DFT results

compound & case & theory & remark & result \\
\hline
Ge(111), with one F on each top Ge atom & etch step (*Ge)2GeF2 + HF(g) → (*Ge)GeF3 + *GeH (HF breaking the Ge-Ge back bond; once the site has reacted with 1 F2), 1.25 nm² cell & transition-state theory on rev-vdW-DF2//r²SCAN+rVV10 & r2SCAN+rVV10 missed its lab check on barriers; an adsorbed atom starts beneath the surface; other bonds change too & log10 of the rate of crossing the barrier in s⁻¹ (from the gas at 1 Torr, per free site, 25 °C) -9.2; log10 of the rate of crossing the barrier in s⁻¹ (from the gas at 1 Torr, per free site, 250 °C) -3.6; log10 of the rate of crossing the barrier in s⁻¹ (from the gas at 1 Torr, per free site, 600 °C) -0.5; log10 of the rate constant of crossing the barrier in s⁻¹ (from the adsorbed state, 25 °C) -3.8; log10 of the rate constant of crossing the barrier in s⁻¹ (from the adsorbed state, 250 °C) 3.6; log10 of the rate constant of crossing the barrier in s⁻¹ (from the adsorbed state, 600 °C) 7.5 \\
dissociation of adsorbed HBr into adsorbed Br and H on Si-terminated hexagonal MoSi$_2$(10$\bar{1}$1) & - & RPBE//rev-vdW-DF2 & not checked against measurements; the surface itself rearranges & reaction energy (each species adsorbed separately) -1.29 eV \\
free-standing rs-MgO(110) (bulk space group Fm-3m, thickness of 10 cation layers) & 2×2 slab, 2 NH replacing as many O per surface per 50 Å² cell & r²SCAN+rVV10 & not checked against measurements; sensitive to the arrangement of H & effective coordination number in cation layer 1 (counted from the face with the higher vacuum level) 3.9; effective coordination number in cation layer 2 (counted from the face with the higher vacuum level) 5.9; effective coordination number in cation layer 3 (counted from the face with the higher vacuum level) 6.0; effective coordination number in cation layer 4 (counted from the face with the higher vacuum level) 6.0; effective coordination number in cation layer 5 (counted from the face with the higher vacuum level) 6.0; effective coordination number in cation layer 6 (counted from the face with the higher vacuum level) 6.0 \\
the reaction CH2C(CH2)OH* → CH2C(CH)OH* + H* on Ni(111) & - & rev-vdW-DF2 & this method missed its lab check & activation barrier from the adsorbed reactant 0.52 eV \\
gaseous Ru(OH)2⁻ & anion of: dihydroxoruthenium & ωB97M-V//ωB97X-D3(BJ) & - & ground-state spin multiplicity 4 \\
hydroxylated m-HfO$_2$($\bar{1}$11) slab with 2.3 singly coordinated and 2.3 bridge-bonded OH groups per nm² of surface & Hf atom (in Br2HHfO; bonded to O and 2 Br, and to 3 O of the surface) of the adsorbed product of the step O-HfBr3* + H2O → O-HfBr2(OH)* + HBr (earlier: HfBr4 binds at O-H and loses Br as HBr), areal coverage of 0.76 per square nanometer & HSE06 ΔSCF on r²SCAN+rVV10 geometries & its lab check passed, but had no case like this; its calibration, in a metal, may not carry over; the product may have lower forms; less sure for a transition metal in a compound & core-level Hf 4f7/2 binding energy (from the vacuum level of the adsorbate-free surface, calibrated to one measured line) 21.81 eV \\
single Pt adatom on substrate-free graphene with a Stone-Wales defect & adatom at its binding site & r²SCAN+rVV10 & - & Bader charge of Pt 0.04 e; Hirshfeld moment of Pt 0.00 μB; net spin moment 0 μB; shortest Pt-C distance 2.02 Å \\
SiO$_2$(101) (α-cristobalite, single SiOH: 4.9 nm⁻²) & Hf atom (in C8H13HfO; bonded to O and 6 C, and to O of the surface) of the adsorbed product of the step O-H* + Hf(MeCp)2Me(OMe) → O-Hf(MeCp)Me(OMe)* + MeCpH, areal coverage of 0.61 per square nanometer & r²SCAN ΔSCF on r²SCAN+rVV10 geometries & its lab check passed, but had no case like this; its calibration, in a metal, may not carry over; the product may have lower forms; less sure for a transition metal in a compound & core-level Hf 4f7/2 binding energy (from the vacuum level of the adsorbate-free surface, calibrated to one measured line) 21.54 eV \\